{"compound": "Mn2La3N5", "space_group": "Immm", "method": "PET-OMat-S (machine-learned potential)", "remark": "not the ground state", "polycrystalline shear modulus in the Voigt-Reuss-Hill approximation [GPa]": 72.06, "isotropic Young's modulus in the Voigt–Reuss–Hill (VRH) scheme [GPa]": 183.0, "ν_VRH": 0.270, "isotropic aggregate V_P [km s⁻¹]": 5.746, "polycrystalline transverse sound velocity [km s⁻¹]": 3.226, "Debye temperature (elastic) [K]": 440.2}
{"compound": "Ta2TeSe2", "space_group": "Pm", "method": "PET-OMat-S (machine-learned potential)", "polycrystalline shear modulus in the Voigt-Reuss-Hill approximation [GPa]": 24.63, "isotropic Young's modulus in the Voigt–Reuss–Hill (VRH) scheme [GPa]": 58.96, "maximum phonon frequency at Γ (simulation cell) [cm-1]": 255.3, "ν_VRH": 0.197, "isotropic aggregate V_P [km s⁻¹]": 2.644, "polycrystalline transverse sound velocity [km s⁻¹]": 1.625}